Computed values

gaseous AsO2H, name: hydridodioxoarsenic | ωB97X-D3(BJ) | harmonic vibrational frequency of mode 1 of 6 (ascending order): 325 1/cm | harmonic vibrational frequency of mode 2 of 6 (ascending order): 472 1/cm | harmonic vibrational frequency of mode 3 of 6 (ascending order): 848 1/cm | harmonic vibrational frequency of mode 4 of 6 (ascending order): 1008 1/cm | harmonic vibrational frequency of mode 5 of 6 (ascending order): 1111 1/cm | harmonic vibrational frequency of mode 6 of 6 (ascending order): 2281 1/cm